First-principles data

r²SCAN+rVV10 predicts that C12H14Cl2I4N2Pb (P2_1/c) has an average electron effective mass of 0.53 mₑ.
r2SCAN gives CoMg2H5 (I4mm) an ab-plane hole mass of 0.82 mₑ and an effective hole mass along the crystallographic c axis of 0.57 mₑ.